First-principles data

Calculations on Zr on Ge's site in Ge4Se3S (space group P-1) (an ordered alloy, on the 2i site with 1 S + 2 Se neighbours at a mean 2.53 Å) with DD-RSH-CAM yield a nearest-neighbour Zr–S distance, charge state +2 of 2.54 Å, a Zr displacement from the ideal lattice site, charge state +2 of 0.45 Å, a nearest-neighbour Zr–S distance, charge state +1 of 2.57 Å, a Zr displacement from the ideal lattice site, charge state +1 of 0.42 Å, a nearest-neighbour Zr–S distance, charge state 0 of 2.57 Å and a Zr displacement from the ideal lattice site, charge state 0 of 0.46 Å.
With DD-RSH-CAM, we obtain for the Zr<sub>Cd</sub> defect in wurtzite cadmium monosulfide a nearest-neighbour Zr–S distance, charge state +2 of 2.42 Å, a Zr displacement from the ideal lattice site, charge state +2 of 0.04 Å, a nearest-neighbour Zr–S distance, charge state +1 of 2.48 Å and a Zr displacement from the ideal lattice site, charge state +1 of 0.06 Å.